Rh(CH2CHCH2)3* dissociation into Rh(CH2CHCH2)2* and CH2CHCH2* on Rh(100) was studied in rev-vdW-DF2 (remark: the path may not begin at the reactant's pose; it probably has a faster way to split; the saddle is mainly another motion than the bond's breaking), where its Rh-C distance in the transition state (breaking bond) equals 2.43 Å, its magnitude of the transition state's imaginary frequency (rigid slab) equals 80 cm-1, its net Bader charge on the adsorbate in the transition state equals -0.46 e and its zero-point correction to the forward barrier equals -0.08 eV.